First-principles data

| Formula | Symmetry | Case | Theory | Remark | Result |
|---|---|---|---|---|---|
| SrMgAl4 | P6/mmm | - | PET-OMat-S (machine-learned potential) | - | G_VRH 19.84 GPa; VRH-averaged elastic modulus E 51.51 GPa; c11 81.02 GPa; c12 38.43 GPa; c13 22.06 GPa; c33 62.95 GPa |
| CoNiGeSi | Pmm2 | (110) surface, 6.7 Å film | PBEsol | - | net spin moment 0.0 μB per atom |
| Sc4InGaN2 (11-20) | P-6m2 | 4.8 Å film | HISS | doubtful: it includes the strain energy of another functional's geometry | γ_surf 1.6 J/m^2 |
| CrIr5 (110) | P4/mmm | 3.8 Å film | optB88-vdW | doubtful: it includes the strain energy of another functional's geometry | γ_surf 3.4 J/m^2 |
| IrRh4Al5 | P4/mmm | neutral Al_Ir center, 40-atom cell | HSE06 | - | density of states N(E) averaged over approximately EF ± 0.4 eV 0.219 states/eV per atom |
| MnCo8 | I4/mmm | - | HSE06 | - | calculated energy gap 0.0 eV |
| WSTe | - | neutral W_Te center in a sheet, 48-atom cell | r2SCAN+rVV10 | doubtful | electron affinity 5.0 eV |
| Nb4GaC3 | P6_3/mmc | - | r²SCAN | - | lattice parameter a 3.151 Å; unit cell dimension c 23.97 Å |
| Mg3IrZn8 | Cm | neutral Vac_Zn center (site 3 of 4), 36-atom cell | r²SCAN | doubtful: a label or description may not fit the structure that was computed | density of states N(E) averaged over approximately EF ± 0.4 eV 0.232 states/eV per atom |
| MgPb3Se2Te2 | R3m | neutral Pb_Te center (next to 6 Pb), 32-atom cell, from the pure elements | HSE06 | doubtful: it includes the strain energy of another functional's geometry | defect formation energy 2.7 eV |
| Sc3PdO (100) | I4/mcm | 12.1 Å film | HISS | doubtful: it includes the strain energy of another functional's geometry | γ_surf 1.5 J/m^2 |
| ZrTi2Ni4Ge4 | Imm2 | - | MACE-MPA-0 (machine-learned potential) | - | transverse wave speed cT in a polycrystalline solid 3.196 km s⁻¹; elastic Debye temperature θD 435.7 K |
| Sc3AsTe3 | P2_1/m | - | HISS | - | density of states N(E) averaged over approximately EF ± 0.4 eV 0.071 states/eV per atom |
| RbKPt2O4 (010) | Amm2 | 9.5 Å film | r²SCAN | - | γ_surf 0.2 J/m^2 |
| YPtZnAl2 | I4mm | - | rev-vdW-DF2 | doubtful: it includes the strain energy of another functional's geometry | formation energy -0.8 eV/atom |
| B-Ta2O5 | C2/c | Zn_Ta center, 1 in 12 | HSE06 | - | substitutional energy 11.9 eV |
| YbZnPb (10-10) | P6_3mc | 8.1 Å film | r²SCAN | - | mean nearest-neighbour (NN) spacing 2.912 Å; geometric slab thickness excluding atomic radii 7.172 Å; minimum atomic pair distance r_min 2.794 Å |
| Nb8Pd | I4/mmm | - | WC | - | density of states N(E) averaged over approximately EF ± 0.4 eV 0.952 states/eV per atom |
| Hf2S3Te | C2/m | two-dimensional crystal, 2 layers | rev-vdW-DF2 | - | electron affinity 5.0 eV |
| AlSnS2 | I4/mcm | - | LDA | - | lowest optical-branch frequency at the BZ center (negative for an imaginary mode) 65.86 cm^-1 |
| SnSi4Ge5 | R3m | Ga_Si center (site 1 of 4), 1 in 16 | WC | - | density of states N(E) averaged over approximately EF ± 0.4 eV 0.091 states/eV per atom |
| La2Ag2O5 | C2/m | - | AM05 | - | atomic volume 15 Å3/atom |
| CrNi14Cu | P4/mmm | neutral Ni vacancy (site 1 of 5), 32-atom cell | r²SCAN | - | average outward displacement of the defect's nearest neighbors -0.029 Å; max. displacement of host atoms 0.035 Å |
| CdZn7SeTe7 | P1 | neutral Te-on-Zn antisite (site 6 of 7), 32-atom cell | LC-ωPBE | - | calculated largest eigenvalue gap in the neighborhood of the Fermi level 5.488 eV; calculated gap between the highest occupied and lowest unoccupied levels 5.488 eV |